Calculated properties

The band of the bend of OH bonded to three La (the lower in wavenumber of 2 such; one mode per cell) at the reacting site before the step O-H* + SiMe3(NMe2) → O-SiMe3* + HNMe2 on hydroxylated h-La2O3(0001) (10.0 OH nm⁻²) (computational cell 1.2 nm² in area) was studied in r2SCAN+rVV10 (remark: such values missed their lab check in r2SCAN+rVV10; one of several forms of this termination), where its harmonic normal-mode frequency equals 373 cm^-1 and its harmonic frequency with H replaced by D equals 274 cm^-1. The band of the O-H stretch of weakly hydrogen-bonded OH bonded to Si (one mode per cell) at the reacting site after the step O-H* + Ru(EtCp)(dmpd) → O-Ru(dmpd)* + EtCpH (dmpd = 2,4-dimethylpentadienyl) on (101)-oriented alpha-cristobalite SiO2 with 4.9 Q3 Si-OH surface sites per nm² (computational cell 1.6 nm² in area) was studied in PBEsol (remark: such values missed their lab check in r2SCAN+rVV10; the product may have lower forms), where its harmonic normal-mode frequency equals 3187 cm^-1.